{"compound": "WF5", "space_group": "C2/c", "method": "r2SCAN+U+rVV10 and HSE06", "static ε_r": 5.5}
{"compound": "monoclinic BaSiS3", "space_group": "C2/c, No. 15", "method": "r2SCAN and r2SCAN+rVV10", "static ε_r": 8.0}
{"compound": "beta-FeP4", "method": "DFT-r2SCAN", "static ε_r": 19.5}
{"compound": "tetragonal MgZn2MoN4", "space_group": "I-42m, No. 121", "method": "DFT-r2SCAN", "static ε_r": 13.0}
{"compound": "AgMg2InTe4", "space_group": "I-42m", "method": "r2SCAN and r2SCAN+rVV10", "static ε_r": 8.9}
{"compound": "Sr2BiIn3O8", "space_group": "R3m", "method": "DFT-r2SCAN", "static ε_r": 10.2}
{"compound": "Sc3InS6", "space_group": "R3", "method": "DFT-r2SCAN", "static ε_r": 20.8}
{"compound": "cubic Mn(NO3)2", "space_group": "Pa-3, No. 205", "method": "r2SCAN+U and HSE06", "static ε_r": 6.5}
{"compound": "monoclinic Lu2Ti2O7", "space_group": "C2/m, No. 12", "method": "DFT-r2SCAN", "static ε_r": 13.6}
{"compound": "orthorhombic Cs2AgVS4", "space_group": "Fddd, No. 70", "method": "r2SCAN and r2SCAN+rVV10", "static ε_r": 6.7}
{"compound": "rhombohedral SmSI", "space_group": "R-3m, No. 166", "method": "r2SCAN and r2SCAN+rVV10", "static ε_r": 9.0}
{"compound": "monoclinic Cr(BF4)F", "space_group": "C2/c, No. 15", "method": "r2SCAN+U and HSE06", "static ε_r": 3.7}
{"compound": "tetragonal Sr2CuO2(CO3)", "space_group": "I4/m, No. 87", "method": "r2SCAN and HSE06", "static ε_r": 12.0}
{"compound": "orthorhombic CuGaTeSe", "space_group": "I2_12_12_1, No. 24", "method": "r2SCAN and r2SCAN+rVV10", "static ε_r": 12.9}
{"compound": "tetragonal La2O2Te", "space_group": "I4/mmm, No. 139", "method": "DFT-r2SCAN", "static ε_r": 21.5}
{"compound": "orthorhombic Sr2ZnSnS5", "space_group": "Cmc2_1, No. 36", "method": "DFT-r2SCAN", "static ε_r": 17.2}
{"compound": "trigonal YCuSeS", "space_group": "P3m1, No. 156", "method": "DFT-r2SCAN", "static ε_r": 14.5}
{"compound": "melilite-type Nd2Be2SiO7", "method": "DFT-r2SCAN", "static ε_r": 10.3}
{"compound": "rhombohedral NaDySe2", "space_group": "R-3m, No. 166", "method": "r2SCAN and r2SCAN+rVV10", "static ε_r": 13.0}
{"compound": "monoclinic ZnMnAl4Se8", "space_group": "C2, No. 5", "method": "r2SCAN and HSE06", "static ε_r": 8.0}
{"compound": "Rb3FeO3", "space_group": "C2/m", "method": "r2SCAN+U and HSE06", "static ε_r": 9.2}
{"compound": "fresnoite-type K2V3O8", "method": "r2SCAN+U and HSE06", "static ε_r": 8.8}
{"compound": "monoclinic Sr2CaAl2As4", "space_group": "C2/m, No. 12", "method": "r2SCAN and r2SCAN+rVV10", "static ε_r": 16.8}
{"compound": "orthorhombic HgCd3S4", "space_group": "Pmn2_1, No. 31", "method": "r2SCAN and r2SCAN+rVV10", "static ε_r": 10.6}
{"compound": "tetragonal LiGa(SeO3)2", "space_group": "I-42d, No. 122", "method": "DFT-r2SCAN", "static ε_r": 7.2}
{"compound": "tetragonal GeSi3", "space_group": "P-4m2, No. 115", "method": "DFT-r2SCAN", "static ε_r": 12.3}
{"compound": "Zn2GeF8", "space_group": "C2/m", "method": "DFT-r2SCAN", "static ε_r": 9.4}
{"compound": "monoclinic SnGeS3", "space_group": "P2_1/c, No. 14", "method": "r2SCAN and r2SCAN+rVV10", "static ε_r": 27.3}
{"compound": "trigonal ZrW2O8", "space_group": "P-3m1, No. 164", "method": "r2SCAN and r2SCAN+rVV10", "static ε_r": 10.3}
{"compound": "CuVF6", "space_group": "P-1", "method": "r2SCAN and HSE06", "static ε_r": 7.3}
{"compound": "rhombohedral CoHfF6", "space_group": "R-3, No. 148", "method": "r2SCAN+U and HSE06", "static ε_r": 5.9}
{"compound": "LiSr3Be3(BO3)3F4", "space_group": "R3m", "method": "DFT-r2SCAN", "static ε_r": 7.5}